Formula; Symmetry; Method; Remark; Mixing energy relative to InVO₄ and InPO₄ in the Cmcm structure [meV/atom]
In₂VPO₈; Amm2, no. 38; MS2; doubtful: it includes the strain energy of another functional's geometry; 15.50